Task: estimate the PBEsol result for the band of the Si-O stretch of O bonded to Hf and Si (mixed with the bend of OH bonded to Hf and Si; motion of the slab's own bonds; the lower in wavenumber of 2 such; one mode per cell) at the reacting site before the step O-H* + (O)2HfCl2* → (O)3HfCl* + HCl (earlier: HfCl4 binds at O-H and loses Cl as HCl, then the grafted group loses Cl as HCl to another O-H) on a-SiO₂ terminated by OH at an areal density of 4.1 nm⁻² (1.5 nm² cell) (remark: one small patch, and a learned potential made the glass).
Answer: average interatomic distance in the bonds that stretch 1.614 angstrom

Task: estimate the PBEsol result for the band of the Si-Si stretch of SiH2 bonded to Cl and Si (mixed with the motion of the slab's own bonds; one mode per cell) at the reacting site after the step SiH3Cl(g) → SiH2Cl* + H* (at the two atoms of one dimer (bare Si and bare Si)) on clean 2×1-reconstructed Si(001) surface (2.4 nm² cell) (remark: the product may have lower forms).
Answer: average interatomic distance in the bonds that stretch 2.337 angstrom

Task: estimate the r2SCAN+rVV10 result for the band of the O-H stretch of hydrogen-bonded OH2 bonded to Al (the 3rd highest in wavenumber of 6 such; one mode per cell) on OH/H₂O-terminated AlN(0001) (3:1 ratio, all surface Al atoms capped) (1.0 nm² cell) (remark: the slab has an unscreened polarization field).
Answer: average interatomic distance in the bonds that stretch 1.009 angstrom and H···O hydrogen bond distance 1.70 angstrom

Task: estimate the PBEsol result for the band of the O-H stretch of hydrogen-bonded OH bonded to two Al (the 4th highest in wavenumber of 4 such; one mode per cell) at the reacting site before the step O-H* + O-MoF5* → (O)2MoF4* + HF (earlier: MoF6 binds at O-H and loses F as HF) on OH-terminated α-Al₂O₃(0001) with 15.3 bridging OH nm⁻² (1.4 nm² cell).
Answer: average interatomic distance in the bonds that stretch 0.988 angstrom